Calculated properties

With DFT-r2SCAN, we obtain for AlAgCa (space group P$\bar{6}$2m) a shortest Ag–Al distance of 2.74 Å and a shortest Ca–Ag distance of 3.02 Å. Calculations on FeBiBa$_2$O$_5$ (space group Cmc2$_1$) with r²SCAN+U yield a shortest Fe–O distance of 1.85 Å, a shortest Bi–O distance of 2.08 Å and a shortest Ba–O distance of 2.62 Å. With DFT-r2SCAN, we obtain for Co2CuAl3 (space group P4/mmm) a shortest Co–Al distance of 2.44 Å and a shortest Cu–Al distance of 2.56 Å. With DFT-r2SCAN, we obtain for Ga$_2$Sc$_8$Si (space group C2/m) a shortest Sc–Si distance of 2.76 Å and a shortest Sc–Ga distance of 2.77 Å. Calculations on HfPd14In (space group P4/mmm) with DFT-r2SCAN yield a shortest Hf–Pd distance of 2.77 Å, a nearest-neighbour Pd–Pd distance of 2.78 Å and a shortest Pd–In distance of 2.80 Å. With DFT-r2SCAN, we obtain for SnCr$_2$Tl$_2$S$_6$ (space group P$\bar{3}$1m) a shortest Cr–S distance of 2.44 Å, a shortest Sn–S distance of 2.56 Å and a shortest Tl–S distance of 3.22 Å. With DFT-r2SCAN, we obtain for W$_4$Nb$_4$Ta (space group I4/mmm) a nearest-neighbour W–W distance of 2.76 Å, a shortest Nb–W distance of 2.77 Å and a shortest Ta–W distance of 2.83 Å. Calculations on ZnRu$_3$Hf$_4$ (space group Pmmm) with DFT-r2SCAN yield a shortest Hf–Ru distance of 2.78 Å and a shortest Hf–Zn distance of 2.81 Å. With DFT-r2SCAN, we obtain for RhAgO$_3$ (space group R$\bar{3}$) a shortest Rh–O distance of 1.97 Å and a shortest Ag–O distance of 2.22 Å. Calculations on C12H28N4O2P2 (space group P-1) with r²SCAN+rVV10 yield a shortest C–H distance of 1.08 Å, a nearest-neighbour C–C distance of 1.34 Å, a shortest C–N distance of 1.45 Å and a shortest P–O distance of 1.49 Å. With DFT-r2SCAN, we obtain for La12Cr5C15 (space group P-62m) a nearest-neighbour C–C distance of 1.34 Å, a shortest Cr–C distance of 1.81 Å and a shortest La–C distance of 2.57 Å. With r²SCAN+rVV10, we obtain for BNH2F2 (space group Cmc21) a shortest N–H distance of 1.02 Å and a shortest B–F distance of 1.40 Å.